crystal; case; theory; remark; quadrupole coupling C_Q of ¹⁷O [MHz]
indium gallium oxide (amorphous, 1 In per 5 Ga); O atom (bonded to 1 In and 2 Ga at 1.84 to 2.19 Å), melt-quench model no. 1, without defects; HSE06 on r²SCAN geometries; "such values missed their lab check; a learned potential made the glass"; 5.01